DFT results

r²SCAN+rVV10 run on Ni3Si(110) [Pm-3m]/SrP(10-10) [P-62m] (remark: this method failed a lab check: work of separation) finished: work of separation = 2.82 J/m²
r²SCAN+rVV10 run on Cr3C2(101) [Pnma]/Cr2AlC(10-10) [P63/mmc] finished: work of separation = 4.38 J/m², minimum interfacial distance = 1.88 Å, contact potential difference Φ(Cr3C2) − Φ(Cr2AlC) = 0.02 eV
r²SCAN+rVV10 run on Nb2B3(010) [Cmcm]/Lu2Ti2O7(100) [Fd-3m] (remark: this method failed a lab check: work of separation) finished: work of separation = 1.88 J/m²
r²SCAN+rVV10 run on Im-3m Mo(110) on Pm-3m MgAu(110) finished: work of separation = 3.41 J/m², minimum interfacial distance = 2.79 Å, contact potential difference Φ(Mo) − Φ(MgAu) = 0.32 eV
r²SCAN+rVV10 run on Ir(111)/β-silicon nitride-structured Si3N4(10−10) stack (remark: this method failed its lab check) finished: work of separation = 2.40 J/m², work of adhesion (capped at twice the metal surface energy) = 2.40 J/m², equilibrium contact angle = 100 degrees
r²SCAN+rVV10 run on CuZn(110)/Si2N2O(110) stack (remark: this method failed its lab check) finished: work of separation = 1.68 J/m², work of adhesion (capped at twice the metal surface energy) = 1.68 J/m², equilibrium contact angle = 88 degrees
r²SCAN+rVV10 run on Co(100) [Fm-3m]/Hf2N2S(01-11) [P-3m1] (remark: this method failed a lab check: work of separation) finished: work of separation = 2.12 J/m²
r²SCAN+rVV10 run on CoSi(100) [P213]/SnF3(100) [Fm-3m] (remark: this method failed a lab check: work of separation) finished: work of separation = 0.52 J/m²
r²SCAN+rVV10 run on AlB2(0001) [P6/mmm]/Ga4GeO8(20-1) [C2/m] (remark: this method failed a lab check: work of separation) finished: work of separation = 0.74 J/m²
r²SCAN+rVV10 run on Na2S5(110) [Pnma]/BAs(110) [F-43m] finished: work of separation = 0.52 J/m², minimum interfacial distance = 1.90 Å, interface dipole potential = -0.89 eV
r²SCAN+rVV10 run on TaN(10-10) [P-6m2]/PbS(100) [Fm-3m] (remark: this method failed a lab check: work of separation) finished: work of separation = 0.78 J/m²
r²SCAN+rVV10 run on Im-3m Fe(110) on I4/mmm TiAl3(101) finished: work of separation = 4.06 J/m², minimum interfacial distance = 2.37 Å, contact potential difference Φ(Fe) − Φ(TiAl3) = 0.40 eV
r²SCAN+rVV10 run on NbP(101) [I41md]/BiInO3(010) [Pna21] (remark: this method failed a lab check: work of separation) finished: work of separation = 2.50 J/m²
r²SCAN+rVV10 run on SmRh(100) [Pm-3m]/CsAuCl3(001) [I4/mmm] (remark: this method failed a lab check: work of separation) finished: work of separation = 0.51 J/m²
r²SCAN+rVV10 run on Cmcm TiSi2(010) on P-421c Pd4S(001) finished: work of separation = 4.85 J/m², minimum interfacial distance = 2.35 Å, contact potential difference Φ(TiSi2) − Φ(Pd4S) = 0.50 eV
r²SCAN+rVV10 run on Ta6S(10-1) [C2/c]/HfO2(100) [Pca21] (remark: this method failed a lab check: work of separation) finished: work of separation = 2.26 J/m²